Computed values

Formula; Space group; Theory; Result
CdZnTiSe4 (cadmium zinc titanium selenide); I-4; PBEsol+DMFT; "largest lasting moment of a d shell in the paramagnet 0.000 μB; largest instantaneous moment of a d shell 1.478 μB"
CoBr3; C2/m; PBEsol+DMFT; "largest lasting moment of a d shell in the paramagnet 0.211 μB; largest instantaneous moment of a d shell 1.242 μB"
Mn-Ni-Al compound Mn5Ni6Al; Immm; PBEsol+DMFT; "largest lasting moment of a d shell in the paramagnet 3.542 μB; largest instantaneous moment of a d shell 3.694 μB"
FeCoSi (iron cobalt silicide); P6_3/mmc; PBEsol+DMFT; "largest lasting moment of a d shell in the paramagnet 1.391 μB; largest instantaneous moment of a d shell 2.088 μB; mass enhancement of the quasiparticles 2.807"